Task: estimate the r2SCAN+rVV10 result for Al8As6S3 (Cmc21).
Answer: volume 22.8 A^3/atom

Task: estimate the r2SCAN meta-GGA result for the Ba23HgSb8B8O24 (0001) surface (P3m1).
Answer: surface energy per unit area 0.61 J/m^2

Task: estimate the r2SCAN meta-GGA result for the Tc2P (203) surface (Pnma).
Answer: surface energy per unit area 2.24 J/m^2

Task: estimate the r2SCAN meta-GGA result for Pd9Mn2Br (P-4m2).
Answer: ΔEf -0.25 eV/atom

Task: estimate the derived from HSE06, and from the study of a defect (r2SCAN, against HSE06's band edges) result for interstitial H in YB3O6 (Ibam).
Answer: formation energy of H⁺ with the Fermi level at the H donor level 2.00 eV

Q: What does SCAN give for Al7O9N (C2/m)?
A: The ΔEf is -3.13 eV/atom.

Q: What does r2SCAN meta-GGA give for Mg3YCaLiN4 (P1)?
A: The shear modulus is 94 GPa and the elastic modulus is 223 GPa.

Task: estimate the r2SCAN meta-GGA result for Eu2Si (Pnma).
Answer: density ρ 6.35 g/cm^3, energy above the convex hull of competing phases -5 meV/atom, cohesion energy 3.59 eV/atom and density of states at the Fermi level 0.32 per eV per atom